Simulation summary

Compound  Space group  System  Theory  Remark  Electron effective mass m* [m0]  expt.
CsH  Pm-3m  under biaxial strain of +3% in the (111) plane, other dimensions fixed  PBEsol  doubtful  0.36  -
LaO3Y  Imma  -1% (100) biaxial strain  HSE06  -  0.75  -
Cu2Se3Si  P2_1/c  under biaxial strain of +1.5% in the (001) plane, other dimensions fixed  r2SCAN  -  0.16  -
OSr  P6_3/mmc  +1% (11-20) biaxial strain  LDA  doubtful  0.69  unstrained OSr (Fm-3m): electron mass 0.77 m_e (polaron, Hall mobility)
In2Ge2O7  Fd-3m  +0.75% biaxial strain in the (111) plane  PBEsol  -  0.18  -
AsHLi2S4  P1  -  r2SCAN  -  1.02  -
O6SnSr2Zr  Pmm2  -  PBEsol  -  0.32  -
S3Zr  Cmcm  -  LDA  -  0.69  -
B4CCl6O  R3m  -  PBEsol+D3(BJ)  doubtful: the result may have an error that comes from the set-up or the analysis  2.83  -
AlF6NiTl  P312  +1.2% (0001) biaxial strain  r2SCAN  -  5.36  -
Cl5P  P2_1/c  -  optPBE-vdW  -  1.08  -
ZnBr3  C2  -  TASK  doubtful  7.06  -
CuF2KPb2S2  P-4m2  -  PBEsol  doubtful  0.54  -
O4SnSr2  P4_2/ncm  +3.6% (001) biaxial strain  PBEsol  -  0.40  -
AsIr2S2Sb  P2_1  [100]–[010] shear strain: +4.5%  r2SCAN  -  0.45  -
C8H20Cl4Se2Sn  P2_1/c  -  SG4  -  1.72  -